DFT results

| formula | symmetry | theory | result |
|---|---|---|---|
| wolframite-type ScNbO4 | P2/c | r²SCANh | magnetic moment per atom 0.00 μ_B/atom |
| Ag2CdSnSeS3 | Pc | r²SCAN+rVV10 | calculated direct gap Eg^dir 0.79 eV |